DFT results

crystal; symmetry; system; method; result
Ga3SiCN3; P3m1, trigonal; -; HSE06+D3; formation energy -0.6 eV per atom
Ba2NiUO6; Fm-3m, cubic; -; PBEsol, Reuss's bound at 300 K; B_R (300 K, PBEsol) 121.7 GPa
MgZn2Se3; Imm2; temperature: 300, mass of: Mg, mass: 1.0; Boltzmann equation in r²SCAN+rVV10, with Mg's mass set to 1; "directionally averaged κ_L at 300 K from the r2SCAN phonon BTE with one element's mass altered 13.01 W m⁻¹ K⁻¹; largest eigenvalue of κ_lat (r2SCAN, phonon BTE, T = 300 K, one element's mass altered) 14.70 W m⁻¹ K⁻¹; κ_lat along the lowest-conductivity axis (T = 300 K, BTE, r²SCAN, mass of one atomic species changed) 12.04 W m⁻¹ K⁻¹; r2SCAN-BTE phonon thermal conductivity anisotropy factor (highest/lowest direction) at 300 K after changing the atomic mass of one element 1.22; mean phonon thermal conductivity of the isotopically pure crystal at 300 K from the Boltzmann transport equation in r2SCAN, with the mass of one element altered 13.66 W m⁻¹ K⁻¹; average frequency-normalised phonon broadening at 300 K from Boltzmann transport in r2SCAN with a modified mass for one element 0.84 %"
AgS2; Pa-3, cubic; -; HSE06; frequency of the highest optical mode at Γ calculated with the HSE06 hybrid functional, neglecting LO–TO splitting 575 1/cm
BaRuO4; I4_1/a, tetragonal; -; r2SCAN; magnetic moment 0.0 Bohr magnetons per atom
Y3InS6; R3, rhombohedral; -; HSE06; calculated minimum direct band gap 3.08 eV
Cu2ZnGeTe2S2; C2, monoclinic; -; BSE on r²SCAN; "S K-edge XLD 0.37 Mb; Bethe-Salpeter exciton binding energy E_b of the first S 1s absorption peak 0.1 eV"
Mo2Fe21C6; Fm-3m, cubic; -; r2SCAN; formation energy 0.1 eV per atom
RbN3; P4/mmm; -; r²SCANh; magnetic moment 0.0 Bohr magnetons per atom
HgIn4As4Se; R3m, rhombohedral; -; HSE06; calculated band-gap energy 0.2 eV
Cd2Zn2TeS3; C2; (30-1) surface; r²SCAN+rVV10; surface energy σ 0.5 J m-2
La3Mg7Tl4; Immm, orthorhombic; -; phonons alone in r²SCAN, at 300 K; r2SCAN electron mean free path at 300 K 5.2 nm
Zn4TeS3; P-43m, cubic; (110) surface; r²SCAN+rVV10; surface energy σ 0.5 J m-2
AgZn2GaSe4; I-42m, tetragonal; gap: HSE06, wavelength: 589, thickness: 500; r²SCAN with independent particles and HSE06's gap; "spread in the absorption edge across light polarizations 0.06 eV; optical absorption coefficient α at 589 nm 3.19 per μm; maximum theoretical power conversion efficiency (PCE) of a solar absorber layer 500 nm thick 23.9 %; electronic contribution to the relative permittivity at the independent-particle level 6.60"
La2PbO; P4/nmm, tetragonal; -; HSE06; magnetic moment 0.0 Bohr magnetons per atom
NiAs-type BaO; P63/mmc; (10-12) surface; r2SCAN; surface energy σ 0.7 J m-2
NiCoS4; P2_1/c, monoclinic; -; r2SCAN; V/N 15 Å³ per atom
Hg3BeS4; I-42m; -; r²SCAN with independent particles and HSE06's gap; "spread in the absorption edge across light polarizations 0.15 eV; electronic contribution to the relative permittivity at the independent-particle level 7.20"
Cd5Se4S; R3m, rhombohedral; -; r²SCAN+rVV10; incompressibility 56 GPa
TbSbO4; P-1, triclinic; (102) surface; r2SCAN; surface energy σ 1.3 J m-2
Ag2S3; C2/c, monoclinic; -; HSE06; calculated band-gap energy 2.3 eV
CsBaBr3; R3c, rhombohedral; -; PBEsol, with HSE06's band energies; "hole momentum relaxation time 1 fs; μ_p ∥ c (uniaxial crystal) 0.0 cm2/V·s; hole mobility along the highest-mobility axis (full matrix elements) 0.0 cm2/V·s; magnitude of the Seebeck coefficient at a hole concentration of 10¹⁸ cm⁻³ in that model 700 uV/K; HSE06 valence-band density-of-states mass 5.21 mₑ; electron mobility perpendicular to the c axis in a tetragonal, trigonal or hexagonal crystal 22 cm2/V·s"
YMoB4; Pbam; -; derived from AMSET without the carriers' screening of phonons (r²SCAN's bands fitted to HSE06's, with spin-orbit coupling), and from the phonons' Boltzmann equation (r²SCAN); peak p-type ZT at 900 K with the lattice thermal conductivity scaled from 300 K 0.446
TiTcSn4; I4/mcm, tetragonal; (103) surface; r2SCAN; surface energy σ 1.0 J m-2